Computed values

When RuOF4 adsorbed on Ru(0001) precovered with 15.7 Zn per nm² (1.02 nm² cell) is calculated with rev-vdW-DF2 (remark: this method missed its lab check on clean surfaces; an adsorbed state may be short-lived; it binds differently on the clean surface), the change in adsorption energy relative to the clean surface (positive = weaker binding) is 1.81 eV.
When Zr on Hf's site next to interstitial H in monoclinic HfO2 (P21/c) (charge 0, spin 1/2, about C1 symmetry, nucleus: Hf with 7 O at 2.05 to 2.25 Å, 3.53 Å from the atom with the most spin) is calculated with r2SCAN on HSE06 geometries (remark: this charge is never the stable one), the net spin within the atom's Voronoi cell is 0.013 electrons.
We ran r2SCAN+rVV10//rev-vdW-DF2 on the reaction MoH2(cyclo[CCHCHCHCH])(Cp)* → MoH2(Cp)* + cyclo[CCHCHCHCH]* on Si-terminated hexagonal MoSi2(10-11) (remark: the same calculation in rev-vdW-DF2 missed its lab check) and found that its barrier height from the adsorbed reactant to the transition state is 0.29 eV.
We ran HSE06-D3(BJ)//r2SCAN+rVV10 on the reaction O-Ga(NMe2)2* + H → O-Ga(NMe2)(NMeCH2)* + H2 (hydrogen abstraction by a radical; following O-H* + Ga(NMe2)3 → O-Ga(NMe2)2* + HNMe2; the grafted Ga is bonded to one O and one OH of the surface) on OH-terminated α-cristobalite SiO2(101), 4.9 single SiOH/nm² (surface supercell of 1.63 nm²) (remark: not checked against measurements) and found that its adsorption energy of the reactant before it reacts (negative values mean binding) is 0.05 eV, its E(separated products) − E(separated reactants) is -0.53 eV, its reaction energy at the most stable site found, from separated reactants to separated products is -0.64 eV and its reaction energy ΔE, separated reactants → adsorbed products (before desorption) is -0.46 eV.
When the recoil ejection of WCl from the surface of surface obtained by adding 10.6 Cl atoms per nm² to bare W(110) (entire WCl fragment knocked perpendicularly away from the surface, initially held by 10 W–W bonds with its W atom 2.38 Å lower than the highest atom, lateral cell area 0.85 nm², 0 K) is calculated with r2SCAN+rVV10 on r2SCAN geometries (remark: the same calculation in r2SCAN missed its lab check on differences between elements' cohesive energies), the neutral WCl removal energy at frozen geometry is 9.06 eV.
We ran r²SCAN on an O atom (bonded to 3 Ga; 2.92 Å from the defect) at an O vacancy (charge +2; the missing O was bonded to 3 Ga; nearest metals Ga at 1.9 Å, Ga at 2.2 Å, Ga at 2.9 Å, Ga at 3.0 Å and Ga at 3.2 Å) in amorphous Ga2O3 (a-Ga2O3) (remark: not checked against measurements; a learned potential made the glass; includes a lasting rearrangement of the glass; without the cell's charged background, about 0.2 eV higher per unit of positive charge; with the core hole its sign may differ) and found that its initial-state oxygen 1s core-electron binding energy minus its mean value in the film without defects is 0.69 eV and its initial-state O 1s core-level shift (CLS) from the same atom's binding energy in the pristine structure is 0.26 eV.
When a nearest-neighbor Mg_Ga–Mn_Ga pair in hexagonal gallium nitride (minimum-energy configuration at every charge state) is calculated with r²SCAN (remark: not checked against measurements), the minimum principal component of the elastic dipole tensor for q = 0 (positive = expansive) is -0.7 eV, the middle principal value of the elastic dipole tensor Pij at q = 0 (positive = expands the crystal) is 1.5 eV and the largest eigenvalue of the defect force-dipole tensor at charge 0 (positive when the defect expands the lattice) is 7.1 eV.
We ran r2SCAN+rVV10 on an α-In2Se3-type monolayer of Ga2S2Se (S-Ga-S-Ga-Se from the bottom) (coherent reversal at constant lattice from tetrahedral-bottom, octahedral-top, s = all-atom path length, polar form with tetrahedral site at bottom) (remark: not checked against measurements) and found that its energy relative to the initial state at s = 4.28 Å is 29.5 meV per 5-atom cell.
When NH3* → NH2* + H* on Mo(321) precovered with 3.0 (CH3)3CN/nm² (A = 1.67 nm²) is calculated with RPBE//rev-vdW-DF2 (remark: the layer rearranges into a lower form than its reference; the layer has a lower arrangement that the search missed; counts from the reactant's rearranged layer; the top may be too high, as its layer is in a higher form than the reactant's; the search may have missed a lower arrangement of the layer), the barrier height from the adsorbed reactant to the transition state is 1.20 eV.
When a Ga atom (bonded to 4 O; 3.57 Å from the defect) at an O vacancy (charge +2; the missing O was bonded to 1 In, 2 Ga and 1 Zn; nearest metals Ga at 1.9 Å, Zn at 2.2 Å, In at 2.3 Å, Ga at 2.4 Å and Ga at 3.5 Å) in In-Ga-Zn oxide (amorphous, 1:4:1 metal atomic ratio) is calculated with LAK on r2SCAN geometries (remark: such values missed their lab check; a learned potential made the glass; includes a lasting rearrangement of the glass), the NQCC C_Q for Ga-71 is 14.3 MHz.
When Zn_i at the a-SiO2/a-InGaZnO4 interface (model no. 2) (0.0 Å into the amorphous InGaZnO4 from interface 1, bonded to 4 O at charge +2, Fermi level at the VBM of amorphous InGaZnO4, against hcp Zn) is calculated with r²SCAN (remark: one site in one model; includes a wider rearrangement of the stack; the defect moves or rebonds away from this site; not converged with the cell's size; not checked against measurements), the formation energy for a defect charge of +2 is -3.07 eV.
We ran RPBE on r2SCAN geometries on Sn diffusing by the vacancy mechanism in cubic ruthenium monosilicide (#221) (substituting for Si, as a complex with a vacant Si site) (remark: not checked against measurements; activation energies built on it missed their lab check) and found that its activation energy for migration in three dimensions is 2.34 eV and its maximum saddle-point energy of the dopant-moving jumps, with the lowest dopant–vacancy pair as zero is 2.34 eV.
When an ordered monolayer of the phosphonic acid C10H6F17O3P (R-PO(OH)2 → RPO3H* + H*, R = 1H,1H,2H,2H-perfluorodecyl, H* on a surface anion) on unmodified MgO (100) surface (3.79 molecules/nm², 2 per cell) is calculated with r2SCAN+rVV10 on rev-vdW-DF2 geometries (remark: this kind of calculation missed its lab check; such changes were mostly too negative; protons moved, so the layer isn't quite the equation's product; the molecules pull a cation off the surface, and may etch it), the ΔΦ (vacuum level shift, no band bending) is 1.69 eV.
We ran HSE06 on r2SCAN geometries on an O atom (bonded to 3 In and 1 Zn; 3.11 Å from the defect) at an O vacancy holding one H (charge -1; as H on metal; the missing O was bonded to 3 In; nearest metals In at 1.7 Å, In at 1.9 Å, In at 2.3 Å, Zn at 3.0 Å and In at 3.8 Å) in amorphous ternary oxide containing indium and zinc in a mole ratio of 5 to 1 (remark: such values missed their lab check; a learned potential made the glass; it may ionize in a larger cell; metals trap two of the electrons, and in HSE06 such forms are almost never as stable as charge +1) and found that its ¹⁷O quadrupole coupling C_Q (eQV_zz/h) is -1.04 MHz.
When Li_Ta in a-Ru37Ta37N26 (averaged over the different sites) is calculated with r²SCAN (remark: not checked against measurements; a learned potential made the glass; other atoms move most in some hops; some hops end in hardly any well; only 2 sites gave a value; sites were chosen for an easy hop of the host's atom), the ΔE‡ for the hop into a neighboring Ta vacancy is 0.23 eV and the vacancy-hop activation energy relative to Ta self-diffusion (migration barrier difference minus binding energy) is -1.03 eV.
We ran r2SCAN+rVV10 on rescaled PBEsol geometries on the close-packed A-type step (square microfacet) on the Ti-terminated (111) surface of cubic titanium nitride (#225) (vicinal (223), terrace width = 12.0 Å, step height = 1 layer, unreconstructed, minimum-energy edge termination (PBEsol, midpoint μ), CN_min = 3 (N), N excess vs bulk + terraces = 1.3 atoms/period) (remark: run without spin, though a magnetic state lies lower; such dipoles came out smaller than the few measured ones) and found that its step-induced dipole moment μ per edge repeat (μ > 0 lowers the work function) is 0.401 D.
We ran r²SCAN on an O atom (bonded to 2 In, 1 Ga and 2 Zn at 1.97 to 2.58 Å) in In-Ga-Zn oxide (amorphous, 2:1:3 metal atomic ratio) (melt-quench model no. 6, without defects) (remark: such values missed their lab check; a learned potential made the glass) and found that its ¹⁷O quadrupole coupling C_Q (eQV_zz/h) is 1.75 MHz and its quadrupolar asymmetry is 0.57.
We ran HSE06 on r2SCAN geometries on an In atom (bonded to 6 O at 2.09 to 2.32 Å) in In-Ga-Zn oxide (amorphous, 2:3:1 metal atomic ratio) (melt-quench model no. 3, without defects) (remark: such values missed their lab check, which had only other elements; a learned potential made the glass) and found that its ¹¹⁵In C_Q is 196 MHz.
We ran optB88-vdW//rev-vdW-DF2 on SiH3CH3 adsorbed on Si-terminated NiSi2(111) precovered with 15.6 Ni per nm² (A = 1.15 nm²) (remark: the same calculation in rev-vdW-DF2 missed its lab check on clean surfaces) and found that its adsorption energy E_ads (negative = bound) is -1.39 eV.
When the band of the symmetric N-H stretch of NH2 bonded to Hf (the lower in wavenumber of 2 such; one mode per cell) at the reacting site before the step N-HfCl(NH2)2* + NH3 → N-Hf(NH2)3* + HCl (earlier: HfCl4 binds at N-H and loses Cl as HCl, then NH3 replaces the grafted group's Cl with NH2, releasing HCl (twice)) on β-Si3N4(0001) covered with NH2 (6.0 nm⁻²) and NH (6.0 nm⁻²) (simulation cell of 1.5 nm²) is calculated with r2SCAN+rVV10 (remark: not checked against measurements), the surface-normal component of the infrared intensity per cell is 0.2 km/mol.
When the etch step (*Ge)(*Si)(*SiH)GeF + HF(g) + H2O(g) → (*Ge)(*Si)GeF2 + *SiH2 + H2O(g) (HF breaking the Ge-Si dimer bond, with H2O as the proton's relay) on Si0.5Ge0.5(100)-2×1 with one H saturating the dangling bond of each dimer atom (reacting Ge with initial Ge–F 1.77 Å, Ge–Si 2.40 and 2.46 Å and Ge–Ge 2.44 Å, 2.46 Å bond cleaved, 1.22 nm² supercell) is calculated with r2SCAN+rVV10 (remark: not checked against measurements; one random arrangement of the alloy), the coadsorption energy E_coads of both reactant molecules (negative = bound) is -1.02 eV, the net energy change from isolated reactants to isolated products is -0.80 eV, the energy of the adsorbed products relative to the separated reactants is -1.11 eV and the desorption energy of the gas-phase product is 0.32 eV.
We ran r²SCAN on interstitial W in α-Al2O3 (R-3c) (net spin 1 μB at charge +1 and 0 μB at charge 0) and found that its ΔQ in the one-dimensional configuration coordinate diagram (+1/0) is 1.01 amu^½ Å and its peak atomic displacement for the +1/0 charge-state pair is 0.06 Å.
We ran r2SCAN+rVV10//rev-vdW-DF2 on the reaction Rh(hfac)(CO)2* → Rh(hfac)(CO)* + CO* on Rh(211) precovered with 1.1 hfac per nm² (1.78 nm² cell, hfac: hexafluoroacetylacetonate) (remark: the same calculation in rev-vdW-DF2 missed its lab check on clean surfaces' barriers; the slab's lower magnetic state isn't used) and found that its barrier height from the adsorbed reactant to the transition state is 0.11 eV and its Ea,app (from the gas-phase reactant) is -4.22 eV.
We ran rev-vdW-DF2//r2SCAN+rVV10 on the ligand transfer F* + BBr3 → Br* + BFBr2, which hands Br to the added Al atom (originally bonded to 5 F) on α-AlF3 (01-12) surface with one additional AlF3 unit on it (cell area 1.92 nm²) (remark: not checked against measurements) and found that its most strongly bound state energy found, relative to the isolated reactants is -1.17 eV and its energy change from the most tightly bound state found to the separated products is 0.89 eV.
When one Cl atom on free-standing monolayer h-BN with a Stone-Wales defect (the relaxed defect's two sides differ, and one is called the upper, where it lands from below) is calculated with HSE06-D3(BJ) on r2SCAN+rVV10 geometries (remark: bonds of the sheet break open; new bonds form within the sheet; the atom heals the defect), the net spin moment is 1 μ_B and the calculated HOMO–LUMO gap at the Γ point in a periodic sheet of 72 atoms is 1.72 eV.
We ran transition-state theory on rev-vdW-DF2//r2SCAN+rVV10 on the reaction Si3H8(g) + H* → Si2H5* + SiH4(g) (exchange with a surface group; the molecule's Si atom gives one of its own H atoms to the leaving group, and takes the surface's) at a surface Si atom on Si(111) with hydrogen termination (simulation cell of area 1.15 nm²) (remark: not checked against measurements) and found that its decadic logarithm of the unimolecular rate constant (s⁻¹) for reaction of the adsorbed complex at 800 °C is 4.7 and its decadic logarithm of the unimolecular rate constant (s⁻¹) for reaction of the adsorbed complex at 1000 °C is 5.9.
When the sublimation Ga2(C12H27O4Si)2(Me)4(s) → Ga2(C12H27O4Si)2(Me)4(g) (C12H27O4Si has SMILES CC(C)(C)O[Si]([O-])(OC(C)(C)C)OC(C)(C)C) (molecular crystal, space group Pnn2, 2 formula units per primitive cell, hypothetical packing copied from the Al analogue) is calculated with r2SCAN+rVV10//rev-vdW-DF2 (remark: the same calculation in rev-vdW-DF2 missed its lab check on differences between like compounds), the static-lattice sublimation energy is 158.6 kJ/mol and the sublimation enthalpy at 298 K, estimated as the static lattice energy magnitude minus 2RT is 153.6 kJ/mol.
We ran r2SCAN+rVV10 on the reaction La-O + HCl → La-Cl + H-O of one molecule with one La-O bond in amorphous La2O3 (at one 2.41 Å bond picked as typical, with the attacked La bonded to 6 O, and the leaving O to 4 La at angles of 95°, 98° and 110° to the bond) (remark: a learned potential made the glass; the molecule falls apart with no barrier; the attacked bond doesn't fully break) and found that its calculated Γ-point band gap of the product supercell is 3.78 eV.
We ran HSE06 on interstitial C near the interface of nitrided SiO2 on the polar faces of 4H-SiC (0.6 Å into the amorphous SiO2 from interface 2, the C face, (000-1), of 4H-SiC against nitrided SiO2, bonded to 2 C at charge +2, bonded to 1 C + 3 Si at charge -2) (remark: one site in one model; its depth differs with its charge) and found that its total spin magnetisation in charge state +2 is 0.00 μ_B, its length of the shortest bond formed by the C atom, with C, in the +2 charge state is 1.299 Å and its IAO-based partial atomic charge on C at total charge +2 is 0.16 e.
We ran binary-encounter-Bethe (BEB) theory on Hartree-Fock orbitals with an ωB97M-V threshold on gaseous Mg(OiPr)2 (name: diisopropoxomagnesium) (remark: this method missed its lab check) and found that its peak value of the total electron ionisation cross-section Q_ion is 21.9 Å².
We ran HSE06 on a Sb_i center in C-type yttrium oxide (at the global minimum of its migration energy profile) (remark: a rival form or path lies close; not checked against measurements) and found that its lowest eigenvalue of the elastic dipole tensor in charge state -1, with the Fermi level at the VBM (positive for lattice expansion) is 13.6 eV, its middle eigenvalue of the elastic dipole tensor, charge state -1, EF at the valence band maximum (positive for lattice expansion) is 31.1 eV and its largest principal elastic dipole component, q = -1, Fermi level referenced to and set at the VBM (positive sign for lattice dilation) is 36.2 eV.
We ran r²SCAN on an excess Ni atom in non-crystalline ZnSnO3 (charge state q = +2, lowest-energy site per supercell, averaged over supercells) (remark: a learned potential made the glass) and found that its net atomic charge of Ni from Bader analysis is 1.27 e and its net magnetic moment (spin) is 2 μ_B.